DFT results

Mn3B4 (Immm), -2.4% biaxial strain in the (100) plane
functional: r2SCAN-L
calculated band gap: 0.00 eV
experiment: unstrained Mn3B4 (Immm): band gap 0 eV (metallic, no gap)

BaSrFe2O6 (P4/mmm), +6.75% shear strain between [001] and [100]
functional: PET-OMat-S (machine-learned potential)
energy relative to the unstrained cell: 15.29 meV/atom
shear stress: 5.744 GPa

PbMg2Se2Te (Immm), +1.5% uniaxial strain along [001]
functional: B3PW91
calculated smallest direct gap: 2.113 eV

Rb2TeO2F4 (I4/m), -1.5% uniaxial strain along [100]
functional: GW (G0W0 from r2SCAN)
onset of strong absorption (10 per μm): 8.419 eV
reflectance at 589 nm: 3.168 %
refractive index at 589 nm: 1.433
extinction coefficient at 589 nm: 0.000
refractive index at 193 nm: 1.513
extinction coefficient at 193 nm: 0.000

GaBiO (R-3m)
functional: DFT (r2SCAN)
volume: 18.3 Å³ per atom

CsNa2AsO4 (I-42m)
functional: DFT (PBEsol)
volume: 16.8 Å³ per atom

Ba6SnO8 (Fm-3m)
functional: DFT (PBEsol)
electron effective mass: 0.41 electron masses

Ag2TiWO6 (R3)
functional: CHGNet 0.3.0+D3(BJ) (machine-learned potential)
bulk modulus: 87 GPa